Calculated properties

Formula & Space group & System & Functional & Net spin on all the B atoms [electrons] & Net spin on all the Ge atoms [electrons] & Net spin on all the Si atoms [electrons] \\
\hline
zinc-blende GeSi & F-43m, cubic & B_Si-V_Si complex, chemically ordered alloy, defect charge 0, total spin 1/2, approximate point group Cs & r²SCAN on HSE06 geometries & 0.01 & 0.69 & 0.30 \\